DFT results

formula, space group, case, theory, remark, result
GaInO4Zn, R3m, "S incorporated on the O sublattice, ordered structure, O site coordinated by 1 Ga and 3 Zn, neutral charge state, defect concentration 1×10²⁰ cm⁻³", HSE06 (partly with r²SCAN force constants) + T-matrix and Boltzmann transport, "the same calculation in r2SCAN missed its lab check; the real, disordered material conducts heat much less well", lattice thermal conductivity perpendicular to the c axis at room temperature 24.0 W/m-K; phonon thermal conductivity parallel to the c-axis at room temperature 18.1 W/m-K
C, Fd-3m, "Mg on C's site, charge +1, 3 unpaired electrons, no free-carrier scattering, 1e20 defects/cm³", HSE06 (partly with r²SCAN force constants) + T-matrix and Boltzmann transport, "the same calculation in r2SCAN missed its lab check on dopants that give free carriers; leaves out scattering by the defect's spin or reorientation; from a small supercell, whose images affect the defect strongly", LTC at room temperature with the defect modelled solely by its mass difference ΔM 1380 W/m-K; lattice thermal conductivity at room temperature with defect scattering from force-constant changes only 714 W/m-K
4H-CSi, -, "Mn incorporated on the C sublattice, 4H, C(k) site, charge state +2, 3 unpaired electrons, off-center Mn resembling an interstitial-vacancy pair, free-carrier scattering neglected, defect concentration 1×10²⁰ cm⁻³, directionally averaged", PBEsol (partly with r²SCAN force constants) + T-matrix and Boltzmann transport, "the same calculation in r2SCAN missed its lab check on dopants that give free carriers; leaves out scattering by the defect's spin or reorientation; from a small supercell, whose images affect the defect strongly", LTC at room temperature with the defect modelled solely by its mass difference ΔM 231 W/m-K
zinc-blende BN, -, "S incorporated on the N sublattice, q = +1, n_def = 1 × 10²⁰ cm⁻³, no scattering by free carriers", r²SCAN + T-matrix and Boltzmann transport, this method missed its lab check on dopants that give free carriers, LTC at room temperature with the defect modelled solely by its mass difference ΔM 527 W/m-K
zinc-blende InP, F-43m, "Ta incorporated on the In sublattice, q = +2, without phonon-carrier scattering", PBEsol (partly with r²SCAN force constants) + T-matrix and Boltzmann transport, "the same calculation in r2SCAN missed its lab check on dopants that give free carriers; the defect's scattering is probably a little low; from a small supercell, whose images affect the defect strongly", lattice thermal conductivity at room temperature for a defect concentration of 1 × 10¹⁷ cm⁻³ 50.9 W/m-K; κ_L at room temperature with 1 × 10¹⁸ defects/cm³ 49.4 W/m-K; κ_lat(300 K) at a defect concentration of 1×10¹⁹ cm⁻³ 39.3 W/m-K; phonon thermal conductivity at room temperature and a defect density of 1 × 10²⁰ cm⁻³ 19.6 W/m-K; lattice thermal conductivity at room temperature for a defect concentration of 1 × 10²¹ cm⁻³ 8.15 W/m-K
wurtzite AlN, P63mc, "As incorporated on the Al sublattice, neutral defects at 1e20 cm⁻³", HSE06 (partly with r²SCAN force constants) + T-matrix and Boltzmann transport, the same calculation in r2SCAN missed its lab check, lattice thermal conductivity perpendicular to the c axis at room temperature 119 W/m-K; phonon thermal conductivity parallel to the c-axis at room temperature 116 W/m-K
Ge-I, -, "substitutional H dopant, relaxed off-site H, interstitial–vacancy-like configuration, defect charge -3, excluding scattering by free electrons and holes", r²SCAN + T-matrix and Boltzmann transport, "this method missed its lab check on dopants that give free carriers; rough, as its electronic state depends on the k-points; rough, as an atom is too loosely held to be harmonic; sensitive to a small gap between the defect's levels", lattice thermal conductivity at room temperature for a defect concentration of 1 × 10¹⁷ cm⁻³ 60.1 W/m-K; κ_L at room temperature with 1 × 10¹⁸ defects/cm³ 57.9 W/m-K; κ_lat(300 K) at a defect concentration of 1×10¹⁹ cm⁻³ 45.7 W/m-K; phonon thermal conductivity at room temperature and a defect density of 1 × 10²⁰ cm⁻³ 21.0 W/m-K
zinc-blende AsGa, -, "Sc incorporated on the Ga sublattice, neutral defects at 1e20 cm⁻³", r²SCAN + T-matrix and Boltzmann transport, this method missed its lab check, LTC at room temperature with the defect modelled solely by its mass difference ΔM 40.2 W/m-K; lattice thermal conductivity at room temperature with defect scattering from force-constant changes only 25.6 W/m-K
corundum (Al2O3), -, "Fe incorporated on the Al sublattice, neutral defect with 5 unpaired electrons, concentration 1 × 10²⁰ cm⁻³", HSE06 (partly with r²SCAN force constants) + T-matrix and Boltzmann transport, the same calculation in r2SCAN missed its lab check; leaves out scattering by the defect's spin or reorientation, lattice thermal conductivity perpendicular to the c axis at room temperature 32.9 W/m-K; phonon thermal conductivity parallel to the c-axis at room temperature 33.9 W/m-K
alpha-GaN, -, "As incorporated on the N sublattice, neutral defects at 1e20 cm⁻³", PBEsol (partly with r²SCAN force constants) + T-matrix and Boltzmann transport, the same calculation in r2SCAN missed its lab check, lattice thermal conductivity perpendicular to the c axis at room temperature 117 W/m-K; phonon thermal conductivity parallel to the c-axis at room temperature 117 W/m-K
rutile O2Sn, -, "Sc incorporated on the Sn sublattice, -1 charge state, excluding phonon scattering by free carriers, isotropic average", HSE06 (partly with r²SCAN force constants) + T-matrix and Boltzmann transport, the same calculation in r2SCAN missed its lab check on dopants that give free carriers; the defect's scattering is probably a little low, lattice thermal conductivity at room temperature for a defect concentration of 1 × 10¹⁷ cm⁻³ 47.7 W/m-K; κ_L at room temperature with 1 × 10¹⁸ defects/cm³ 47.7 W/m-K; κ_lat(300 K) at a defect concentration of 1×10¹⁹ cm⁻³ 47.1 W/m-K; phonon thermal conductivity at room temperature and a defect density of 1 × 10²⁰ cm⁻³ 42.5 W/m-K; lattice thermal conductivity at room temperature for a defect concentration of 1 × 10²¹ cm⁻³ 26.7 W/m-K
zinc-blende BP, F-43m, "Ga incorporated on the B sublattice, electrically neutral", PBEsol (partly with r²SCAN force constants) + T-matrix and Boltzmann transport, the same calculation in r2SCAN missed its lab check, lattice thermal conductivity at room temperature for a defect concentration of 1 × 10¹⁷ cm⁻³ 490 W/m-K; κ_L at room temperature with 1 × 10¹⁸ defects/cm³ 457 W/m-K; κ_lat(300 K) at a defect concentration of 1×10¹⁹ cm⁻³ 340 W/m-K; phonon thermal conductivity at room temperature and a defect density of 1 × 10²⁰ cm⁻³ 168 W/m-K; lattice thermal conductivity at room temperature for a defect concentration of 1 × 10²¹ cm⁻³ 58.0 W/m-K